Calculated properties

Task: estimate the PBEsol result for Al2GeSe (space group I-42d, #122) (ε_biax = -1.6% in the (001) plane).
Answer: electron effective mass 0.32 m_e

Task: estimate the PBEsol result for CABB double perovskite (ε_biax = +1.2% in the (001) plane).
Answer: electron effective mass 0.28 m_e